We ran r2SCAN on CdHg2Te3 [Cm, No. 8] (remark: doubtful: the gap is so narrow that the bands may be crossed or inverted) and found that its calculated smallest valence-to-conduction band gap at the same k-point is 0.041 eV. When Mg4MnO5 [R-3m] is calculated with rigid-ion Morse (force field), the isotropic shear modulus μ (Hill approximation) is 94.92 GPa, the E_VRH is 237.6 GPa, the elastic stiffness c11 is 286.4 GPa, the elastic stiffness c12 is 97.53 GPa, the elastic stiffness c13 is 93.90 GPa and the elastic stiffness c33 is 291.4 GPa. We ran PBE on ScCrGe [Pnma, No. 62] and found that its net magnetization is 0.0 μB per atom. We ran Tersoff (force field) on ordered Si0.5Ge0.5 [Cm, No. 8] (+3% isotropic strain within the (001) plane) and found that its atomic volume is 22 Å³/atom. We ran PBEsol on Cd6S5Se [P3m1, No. 156] (+1.6% isotropic strain within the (10-10) plane) and found that its atomic volume is 25 Å³/atom. When Pb2ZnF6 [I4/mmm, No. 139] is calculated with LDA, the hole eff. mass (directional harmonic avg.) is 1.108 mₑ, the isotropic shear modulus μ (Hill approximation) is 27.99 GPa, the E_VRH is 76.23 GPa, the elastic stiffness c11 is 176.9 GPa and the elastic stiffness c12 is 56.30 GPa. We ran PBE on an isolated sheet of ordered W0.5Mo0.5S2 (strained -1% along both in-plane axes) and found that its calculated bandgap is 1.8 eV. We ran PBE on Cd3CoSe2S2 [Amm2, No. 38] (antiferromagnetic order between adjacent (100) planes) and found that its atomic volume is 26 Å³/atom. When ordered Hf0.25Zr0.75O2 [C2/c, No. 15] is calculated with HSE06@PBE, the calculated bandgap is 6.1 eV. We ran PET-MAD-S 1.6 (machine-learned potential) on 4H-carborundum (initial space group P63mc) and found that its structural energy difference relative to the Cm form is -292.6 meV/atom. We ran PET-OMat-S (machine-learned potential) on cubic strontium disilicide and found that its isotropic shear modulus μ (Hill approximation) is 29.97 GPa, its E_VRH is 76.80 GPa, its elastic stiffness c11 is 83.84 GPa, its elastic stiffness c12 is 45.81 GPa, its elastic stiffness c44 is 40.66 GPa and its Hill-averaged Poisson ratio is 0.281. When Al3PAs2 [Cmc21, No. 36] is calculated with GFN1-xTB (tight binding), the softest optical mode frequency at q = 0 (negative if unstable) is 55.90 cm-1. When Pd3Cu3Sn2 [R-3m] is calculated with PBEsol, the density of electronic states g(E) within roughly 0.2 eV on either side of the Fermi level is 0.355 states/eV per atom. We ran PBEsol on ordered CoPdSi0.5Ge0.5 [P3m1, No. 156] (-0.75% strain applied along the [0001] axis) and found that its ⟨ε⊥⟩ is 0.228 %. When TlBPAs [R3m, No. 160] is calculated with r2SCAN, the electronic DOS g(EF) is 0.112 states/eV per atom. When lead(II) telluride [Cmcm, No. 63] is calculated with GW (G0W0@PBE), the calculated bandgap is 0.8 eV. When PbTe (phase not stated) is measured, the band gap is 0.31 eV (300 K, at L point).